We ran HSE06 on Ca2H3Br (space group No. 164) (uniaxial strain ε = +0.8% along [0001]) and found that its mean transverse strain is -0.108 %.
When zinc-blende beryllium telluride (biaxially strained by -0.8% in the (111) plane) is calculated with r2SCAN, the hole mass (harmonic mean over directions) is 0.287 m_e, the energy relative to the unstrained cell is 1.325 meV/atom and the mean in-plane stress, positive in tension is -1.193 GPa.
When C2H6Cd (space group No. 14) is calculated with r²SCAN+D3(BJ), the mean electron effective mass is 0.81 m_e.
We ran MACE-MPA-0 (machine-learned potential) on Zr4PtCu (space group No. 97) (biaxially strained by -2% in the (100) plane) and found that its energy relative to the unstrained cell is 6.072 meV/atom and its mean in-plane stress, positive in tension is -2.485 GPa.